| formula | symmetry | case | method | net magnetization [μB per atom] |
|---|---|---|---|---|
| lithium hexafluoromolybdate(IV) | P312 | -0.5% isotropic strain within the (0001) plane | r2SCAN | 0.22 |
| Sr2LaMn2O7 | I4mm | spins alternating (110) planes | r2SCAN | 0.00 |
| MnFe5PtCo | Amm2 | at 7.5 GPa | r2SCAN | 2.37 |
| Pu3Sn | P4mm | +1% biaxial strain in the (100) plane | PBEsol | 0.00 |
| Ni2VPO7 | Cm | 120° spin spiral | PBEsol | 0.00 |
| Pt3Ni3Zn2 | Pmmm | - | PBEsol | 0.21 |
| Fe7Cu | Fm-3m | - | HSE12s | 2.74 |
| UNi2P2 | I4/mmm | - | HSE06 | 0.48 |
| PbMoF6 | R-3 | - | HSE06 | 0.25 |
| BaSrCrSnO6 | F-43m | -1.5% isotropic strain within the (001) plane | MS0 | 0.20 |
| HfVPb3S10 | P3m1 | at the lattice parameters of HfVSn3S10 | rev-vdW-DF2 | 0.07 |
| ScFeO3 | P4mm | - | LDA+U | 0.00 |
| VNi | Pm-3m | - | LDA | 0.00 |
| barium chromate(V) | R-3m | - | MS-PBEl | 0.15 |
| V6PdGa | Pm-3 | - | PBEsol | 0.07 |
| Mn2CuIn3 | P4/mmm | - | PBEsol | 1.01 |